Computed values

With DFT-PBEsol, we obtain for Ag at the symmetric [1-210] tilt grain boundary with (10-12) boundary plane in hcp Ru (1 solute atom per 0.69 nm²) (remark: only its sign in r2SCAN was checked against measurements) a Rice-Wang ΔW_sep per solute, most favorable free-surface site on either side of the fracture (< 0 embrittling) of -1.84 eV. With HISS, we obtain for a Si dangling bond (backed by three Si, a centre of the Pb family) near the interface of (001) silicon with a Si2N2O overlayer (0.8 Å into the Si from interface 1, total charge 0, reaction: Si-H + H′2 → Si-H′ + HH′) (remark: one path at one site in one model; the same calculation in HSE06 missed its lab check) an energy of the reaction's starting structure, taking the isolated uncharged passivated site plus H2 in vacuum as zero of 0.56 eV, an energy at the top of the reaction barrier, taking the isolated uncharged passivated site plus H2 in vacuum as zero of 3.18 eV and a final-state energy minus the summed energies of the separate neutral passivated site and gas-phase H2 molecule of 0.44 eV. With r2SCAN+rVV10, we obtain for a C atom (in C2H5Zn; bonded to 2 H, C and Zn) of the adsorbed product of the step ZnEt2 → ZnEt* + Et* on pristine Mo(110) (surface concentration Γ = 0.89 nm⁻²) (remark: the product may have lower forms) a smallest bond length d(C–H) of 1.09 Å, a longest C–H bond length of 1.10 Å, a C-C bond distance of 1.53 Å, a r(C-Zn) of 1.97 Å and a height along the surface normal, measured from the adsorbate-free slab's topmost heavy atom of 4.0 Å. With HISS, we obtain for one N atom replacing one O atom in amorphous In-Zn oxide (In:Zn atomic ratio 1:1) (O site with d(O–Zn) = 1.93 Å and d(O–In) = 2.11, 2.13, 2.62 Å in the defect-free cell, ε_F at CBM, μ = ½E(N2) and ½E(O2)) (remark: a learned potential made the glass; not checked against measurements, and a related check on crystals missed; a single hole may be bound too weakly; one site in one model) an E^f (q = 0) of 4.72 eV. Calculations on an unsupported (100) film with a thickness of 0.66 nm, made of tantalum metal in Im-3m (thickness of 4 atomic planes) with PBEsol on rescaled r2SCAN geometries (remark: not checked against measurements) yield an energy ΔE above the bulk crystalline phase (T = 0 K) of 1.018 eV atom⁻¹ and a surface excess energy based on nominal area at 0 K of 3.03 J m-2. With r2SCAN ΔSCF on HSE06 geometries, we obtain for an O atom (bonded to 2 Si at 1.62 to 1.64 Å with an angle of 123°; 0.4 Å from the defect's centre; 1.4 Å into the amorphous Si4O5N2 from the interface) at an N vacancy (charge 0; spin moment 1 μB; 1.0 Å into the amorphous Si4O5N2 from the interface) in a stack of Si4O5N2 on Si(001) (remark: atoms' shifts narrowly missed their lab check; one small model of the interface; the mean of any spin-split line; atoms move off their sites) an O 1s XPS peak shift toward higher binding energy from the average position inside the amorphous Si4O5N2 before the defect is introduced of -0.35 eV. Calculations on a Ga atom (neighbours O at 1.81, 1.86, 1.87 and 1.89 Å; nearest metal Ga at 3.09 Å; 5.15 Å from the defect) at an O vacancy holding one H (charge 0; as H on metal; the missing O was bonded to 2 Ga and 1 Zn; nearest metals Ga at 1.6 Å, Ga at 1.8 Å, Zn at 2.2 Å, Ga at 2.9 Å and Ga at 3.1 Å) in amorphous Ga-Zn-O with Ga:Zn = 5:1 with HSE06 on r2SCAN geometries (remark: not checked against measurements; a learned potential made the glass; it may ionize in a larger cell; this method's Ga and In couplings were 30 to 70% too small in two measured radicals; the isotropic part lacks core polarization; this form is never the stable one in HSE06) yield a ⁶⁹Ga isotropic hyperfine coupling constant of 142 MHz, a ⁶⁹Ga hyperfine tensor principal component with the smallest absolute value of 139 MHz, a ⁶⁹Ga hyperfine coupling A_yy (intermediate-magnitude principal value) of 140 MHz and a ⁶⁹Ga hyperfine coupling A_zz (largest-magnitude principal value) of 147 MHz. Calculations on the transition state of the gas-phase oxidative addition Ru(C2H5)Cp(CO) + CH3OH → RuH(C2H5)(CH3O)Cp(CO) (singlet path) with ωB97X-D3(BJ) yield a magnitude of the imaginary vibrational frequency of 964 cm-1 and an overall charge on the first reactant's atoms by Hirshfeld (stockholder) partitioning of 0.21 e. Calculations on Re_i in silicon-I (charge 0, spin 1/2, about D2 symmetry, nucleus: Si with 4 Si at 2.32 to 2.39 Å and 1 Re at 2.45 Å, 2.45 Å from the atom with the most spin, mean of 4 alike) with DD-PBE0 on HSE06 geometries (remark: sensitive to the k-mesh) yield a ∫(ρ↑ − ρ↓) dV over the atom's Voronoi cell of 0.076 electrons. Calculations on monoclinic ZrO2 (P21/c) (coherent with the (001) plane of the polar phase at +2% biaxial strain, in its own most stable orientation) with DFT (LDA) (remark: not checked against measurements) yield a tr(ε^S)/3 (static, relative) of 19.3, a clamped out-of-plane static permittivity, with the long and twofold axes both in the film plane of 22.0, an orientationally averaged ε_∞ of 5.27, a minimum principal static dielectric constant (clamped, constant strain) of 16.2, a second-largest principal static permittivity at constant strain of 19.6 and a maximum principal static dielectric constant, strain-clamped of 22.0. With CCSD(T)//PBE0-D3(BJ), we obtain for the gas-phase reaction NbCl5(PMe3) → NbCl5 + PMe3 (remark: not checked against measurements) a reaction enthalpy for bond cleavage at 298 K of 129.1 kJ/mol. With rev-vdW-DF2, we obtain for OSiO* ⟶ SiO* + O* at the Ni-terminated (100) facet of δ-phase Ni2Si (lattice constants b < a < c) (remark: not checked against measurements) a ΔE_rxn (species adsorbed separately) of 0.37 eV. With DD-RSH-CAM, we obtain for Si_i in bromellite (beryllia) (remark: a lower state may be missing; a charge may not be stable; the host's gap may be too wide; this method missed its lab check) an ε(2-/-) − E_v of 8.60 eV and an E_c − ε(2-/-) of 3.08 eV. Calculations on OH⁻ formation from gaseous TiF2(OH)2 by electron-induced ion-pair dissociation, leaving TiF2(OH)⁺ with B2GP-PLYP-D3(BJ)//ωB97X-D3(BJ) (remark: not checked against measurements) yield a 0 K thermochemical limit for the reaction of 11.40 eV. Calculations on amorphous La2Si2O7 with one added Cu atom (Fermi level at the middle of the band gap) with PBEsol on r2SCAN geometries (remark: not checked against measurements; a learned potential made the glass) yield a q of the most stable charge state of 1 e. Calculations on an Al atom (bonded to 3 Cl, and to O of the surface) of intact adsorbed Al2Cl6 on α-cristobalite SiO2(101) with 4.9 single silanols per nm² (coverage 0.61 per nm²) with r2SCAN on r2SCAN+rVV10 geometries (remark: partly dissociated, with a bond stretched by over 18%; at best metastable, as a reacted form is lower) yield a Bader effective charge of aluminum in the ground state of 2.41 e, a Bader charge of Al with the core hole (hole charge included) of 2.63 e and an adsorbate's uptake of Bader electrons in response to core ionisation (overstates the charge transfer) of 0.13.